Computed values

PBEsol + Landauer transport gives interstitial C at the asymmetric 35.4° grain boundary (1 -4 1)/(-11 -4 5) (Σ27) in fcc Rh (site ranked 92 of 129 from the most stable by a learned potential, 1.09 solute atoms per nm²) (remark: the same calculation in r2SCAN missed its lab check on pure metals' clean boundaries) a specific resistance added to the clean boundary's of 0.029 fΩ m², a specific resistance of 0.485 fΩ m², a mean electron reflection probability (incident from the (1 -4 1) grain) of 53.3 %, a mean electron reflection probability (incident from the (-11 -4 5) grain) of 52.9 % and a Landauer conductance per area of 1.095 ×10¹⁵ S/m². PBEsol on HSE06 geometries predicts that Pt on Si's site next to interstitial O in diamond cubic Si (space group Fd-3m) (charge +1, spin 1/2, about Cs symmetry, nucleus: Si with 3 Si at 2.36 to 2.39 Å and 1 Pt at 2.37 Å, 2.37 Å from the atom with the most spin, mean of 2 alike) (remark: probably depends on the cell's size) has a net spin on the atom (in its Voronoi cell) of 0.057 electrons. PBE0-D3(BJ)//ωB97X-D3(BJ) predicts that the gas-phase dissociation i-C3F7 → CF3CF + CF3 (parent molecule: heptafluoroisopropyl radical) (remark: not checked against measurements) has a bond dissociation energy at 0 K of 3.90 eV. DFT (r2SCAN) predicts that an O atom (bonded to 3 Ga at 1.83 to 2.05 Å) (the higher in coupling of 2 such) in amorphous InGaO_x (In/Ga = 1/1) (quenched, defect-free, sample ID 3) (remark: such values missed their lab check; a learned potential made the glass) has a quadrupole coupling C_Q of ¹⁷O of 4.91 MHz and a field-gradient asymmetry η of 0.42. DFT (r2SCAN) gives an O atom (bonded to 2 In and 2 Ga; 3.06 Å from the defect) at interstitial H (charge -1; as a hydroxyl; nearest metals In at 2.6 Å, Ga at 2.6 Å, Ga at 2.8 Å, In at 2.8 Å and In at 3.1 Å) in amorphous In-Ga-Zn-O (In:Ga:Zn = 10:1:1) (remark: such values missed their lab check; a learned potential made the glass; it may ionize in a larger cell; metals trap two of the electrons, and in HSE06 such forms are almost never as stable as charge +1; includes a lasting rearrangement of the glass) a quadrupole coupling C_Q of ¹⁷O of -2.18 MHz and a field-gradient asymmetry η of 0.42. ωB97M-V//ωB97X-D3(BJ) predicts that the gas-phase dissociative electron attachment e⁻ + MeCpH → C5H5 (SMILES [C]1=CC=CC1) + CH3⁻ (parent molecule: 1-methylcyclopentadiene) (remark: not checked against measurements) has a thermochemical threshold energy at 0 K of 4.58 eV. PBEsol on HSE06 geometries predicts that Pt on Ga's site in wurtzite GaN (space group P63mc) (charge 0, spin 3/2, about C3v symmetry, nucleus: Ga with 4 N at 1.95 to 1.96 Å, 5.17 Å from the atom with the most spin) has a quadrupole coupling eQVzz/h of ⁶⁹Ga of 2.94 MHz and a net spin on the atom (in its Voronoi cell) of 0.001 electrons. RPBE//rev-vdW-DF2 predicts that splitting of Ti(C2H4)Cl3* into TiCl3* and C2H4* on Al-terminated γ-TiAl(110) (remark: the top lies below the separated reactants or products) has an activation barrier from the adsorbed reactant of 0.57 eV. rev-vdW-DF2 on r²SCAN+rVV10 geometries predicts that one N2 molecule in a-Si:H supercell of composition H12Si108 (hydrogen atomic fraction 10%) (at the bottleneck of a single glass model, 11-ring of Si atoms, centered 1.28 Å from the nearest atom of the undeformed glass, closest gas–glass pair N–H at 2.22 Å) (remark: not checked against measurements; a learned potential made the glass; for the intact gas, which may also react with the glass; the gas is partly an ion, which semilocal DFT favours) has a barrier to permeation (highest point of the easiest path through the glass, relative to the free gas) of 2.38 eV and a barrier to diffusion (highest point of the easiest path through the glass, relative to the lowest site) of 2.02 eV. DFT (r2SCAN) gives In4 Rh2 Zr5 (space group Pbam) (geometry optimized at the r²SCAN level, axis convention c < a < b) a product ρλ of resistivity and mean free path (constant mean free path, along a) of 82.5 ×10⁻¹⁶ Ω m², a product ρλ of resistivity and mean free path (constant mean free path, along b) of 164 ×10⁻¹⁶ Ω m², a product ρλ of resistivity and mean free path (constant mean free path, along c) of 15.0 ×10⁻¹⁶ Ω m² and a product ρλ of resistivity and mean free path (constant mean free path, from the conductivity's mean over directions) of 35.4 ×10⁻¹⁶ Ω m². DFT (r2SCAN) predicts that an In atom (bonded to 5 O; to 6 O without the defect; 2.48 Å from the defect) at an O vacancy (charge 0; the missing O was bonded to 4 In; nearest metals In at 1.6 Å, In at 1.8 Å, In at 2.4 Å, In at 2.5 Å and In at 3.7 Å) in amorphous In2O3 (remark: such values missed their lab check, which had only other elements; a learned potential made the glass) has a quadrupole coupling C_Q of ¹¹⁵In of -276 MHz and a field-gradient asymmetry η of 0.21. rev-vdW-DF2 predicts that a stack of α-In2Se3 (fourfold side down), α-In2Se3 (fourfold side up) and α-In2Se3 (fourfold side down) (bottom to top) in AbBcA BcAaB AbBcA stacking (sites lettered from the bottom, anions in capitals) (remark: not checked against measurements) has a spacing between the facing atomic planes of layers 1 and 2 (from the bottom) of 2.842 Å and a spacing between the facing atomic planes of layers 2 and 3 (from the bottom) of 3.093 Å. rev-vdW-DF2 predicts that the Al-terminated θ-CuAl2(001) surface with one Al atom at 2.3 Å depth replaced by Mo has a height of Mo above the clean surface's top atoms of -2.35 Å, a displacement of Mo from the lattice site of 0.21 Å, a distance from Mo to the nearest Al of 2.60 Å, a distance from Mo to the nearest Cu of 2.66 Å, a Bader charge of Mo of -0.65 e and a largest displacement of a host atom of 0.39 Å. DFT (r2SCAN) gives palladium replacing zinc in wurtzite ZnO (space group P63mc) (total magnetization (μB): 2 for q = +2, 3 for q = +1) (remark: a lower electronic state was found; one vibration describes it poorly; one charge would lose its carrier to a band; such values missed their lab check) an effective phonon energy (charge +2, along the +2/+1 configuration coordinate) of 39 meV, a Huang Rhys factor (charge +1, from the geometry of charge +2) of 36 and an effective phonon energy (charge +1, along the +2/+1 configuration coordinate) of 37 meV. RPBE gives diffusion of the Co vacancy along the coincidence interface of B20 CoSi(001) with Ti-terminated TiN(111) (commensurate 6:15 interface supercell, rotated 0°, TiN strained 1.5%/-2.4%) (remark: the same calculation in r2SCAN missed its lab check; an idealized interface; not relaxed in its magnetic state; the interface was relaxed in a higher electronic state) a segregation energy from the same defect in bulk CoSi (negative if bound) of -0.21 eV. transition-state theory on optB88-vdW//r²SCAN+rVV10 gives dichlorobis(cyclopentadienyl)hafnium adsorbed on a full inhibitor layer of acetic acid (bound by AcOH + OH* → C2H3O2* + H2O; 3.4 per nm²), less one molecule per cell, on a-SiO2 (4.1 OH/nm²) (supercell area of 1.45 nm²) (remark: not checked against measurements; one patch of a glass that a learned potential made; the slab has a lower form; with estimated vibrations) a Arrhenius activation energy of molecular desorption (250 °C) of 1.09 eV, a log10 of the rate constant of molecular desorption in s⁻¹ (150 °C) of 4.6, a log10 of the rate constant of molecular desorption in s⁻¹ (250 °C) of 7.1 and a log10 of the rate constant of molecular desorption in s⁻¹ (350 °C) of 8.8. ωB97M(2)//PBE0-D3(BJ) predicts that the gas-phase reaction In(iPr)3 → InH(iPr)2 + propene (remark: not checked against measurements) has a reaction enthalpy at 298 K of 82.7 kJ/mol. PBEsol on HSE06 geometries predicts that a Si dangling bond (backed by two Si and one O) (charge 0; spin moment 1 μB; 0.8 Å into the Si0.75Ge0.25 from the interface; nearest its centre are Si at 0.0 Å, O at 1.6 Å and Si at 2.3 Å) in a stack of SiO2 on Si0.75Ge0.25(001) strained to Si (remark: atoms' shifts narrowly missed their lab check; one small model of the interface; the alloy is an ordered stand-in) has an initial-state O 1s binding-energy shift caused by the defect (one atom 3.7 Å from the defect's centre) of 0.02 eV, an initial-state Si 2p binding-energy shift caused by the defect (mean over 3 atoms 3.8 Å from the defect's centre, the lower in value of 2 sorts there) of -0.02 eV, an initial-state Si 2p binding-energy shift caused by the defect (mean over 2 atoms 3.8 Å from the defect's centre, the higher in value of 2 sorts there) of 0.04 eV, an initial-state O 1s binding-energy shift caused by the defect (one atom 3.8 Å from the defect's centre) of 0.02 eV, an initial-state Si 2p binding-energy shift caused by the defect (mean over 2 atoms 3.9 Å from the defect's centre) of 0.01 eV and an initial-state O 1s binding-energy shift caused by the defect (one atom 3.9 Å from the defect's centre) of -0.04 eV. ωB97M-V//PBE0-D3(BJ) gives the gas-phase reaction InH2(NEt2) → InH3 + EtN=CHMe (remark: not checked against measurements) a reaction enthalpy at 298 K of 87.2 kJ/mol, a Gibbs energy of reaction at 298 K and 1 bar of 41 kJ/mol, a Gibbs energy of reaction at 500 K and 1 bar of 8 kJ/mol and a Gibbs energy of reaction at 700 K and 1 bar of -24 kJ/mol. rev-vdW-DF2//r²SCAN+rVV10 predicts that the reaction SiH2Cl2 → SiH2Cl* + Cl* on amorphous Al2O3 with 7.2 OH per nm² (1.11 nm² cell) (remark: not checked against measurements; a product has no bond to the surface, and might desorb; one patch of a glass that a learned potential made; other bonds change too; the slab has a lower form) has a reaction energy (from the separated reactants to the adsorbed products) of -0.71 eV. optB88-vdW//rev-vdW-DF2 gives layer of P adatoms on the (111) surface of Ni (A = 0.85 nm²) (remark: not checked against measurements) a mean formation energy per adsorbate (16.5 per nm², against PH3(g) and H2(g)) of -0.84 eV and a mean formation energy per adsorbate (18.9 per nm², against PH3(g) and H2(g)) of -0.66 eV. DFT (r2SCAN) predicts that silicon replacing nitrogen in ordered In0.125Al0.875N (space group Cm) (ordered alloy, Wyckoff position 2a, coordinated by 4 Al at an average distance of 1.94 Å) has a Bader charge of the Si atom (defect charge +5) of 1.67 e, a Bader charge of the Si atom (defect charge +1) of -1.64 e, a Bader charge of the Si atom (defect charge 0) of -2.21 e and a Bader charge of the Si atom (defect charge -1) of -2.76 e. RPBE//r²SCAN+rVV10 gives H2 adsorbed on O-precovered Mo(110) (θ = 0.5 ML, threefold hollows, 2×1 structure) (supercell area of 1.12 nm²) (remark: not checked against measurements) a molecular adsorption energy (negative if bound) of 0.23 eV. r²SCAN+rVV10 gives initially adsorbate-free monoclinic HfO2(-111) after uptake of 0.8 HF per nm² (cell area 1.31 nm²) (remark: a rebuilt layer, which a real surface needn't reach; from a provisional projection) a mean F-Hf ICOHP (added F bonded to 2 Hf) of -3.81 eV and a mean F-Hf bond order ICOBI (added F bonded to 2 Hf) of 0.39.